DFT results

| compound | method | result |
|---|---|---|
| CH3N(CH3)CHCH2 adsorbed on Al/Ni-terminated NiAl(110) | rev-vdW-DF2 | shortest bond from adsorbate C to surface Ni 2.08 Å; shortest bond from adsorbate N to surface Al 2.14 Å; C-C bond length within the adsorbate 1.42 Å; longest C-N bond length within the adsorbate 1.48 Å |
| COH/Ni(111) adsorption system | rev-vdW-DF2 | shortest bond from adsorbate C to surface Ni 1.84 Å; C-O bond length within the adsorbate 1.33 Å; O-H bond length within the adsorbate 0.98 Å |